Calculated properties

With r2SCAN, we obtain for PuLaN₂I (P2₁/m) an average Bader volume per La atom of 22.1 Å³, an average Bader volume per Pu atom of 20.6 Å³, an average Bader volume per N atom of 15.7 Å³ and an average Bader volume per I atom of 48.1 Å³.
Calculations on ZnSc2F8 (C2/m) with r2SCAN yield an average Bader volume per Zn atom of 8.7 Å³, an average Bader volume per Sc atom of 8.2 Å³ and an average Bader volume per F atom of 13.5 Å³.
Calculations on LiV2(PO4)(P2O7) (C2) with r²SCAN+U yield an average Bader volume per Li atom of 4.4 Å³, an average Bader volume per V atom of 8.1 Å³, an average Bader volume per P atom of 2.7 Å³ and an average Bader volume per O atom of 15.1 Å³.
With r²SCAN+rVV10, we obtain for C₁₄H₁₇N₃O₂ (C2) an average Bader volume per C atom of 9.0 Å³, an average Bader volume per H atom of 6.4 Å³, an average Bader volume per O atom of 16.4 Å³ and an average Bader volume per N atom of 14.2 Å³.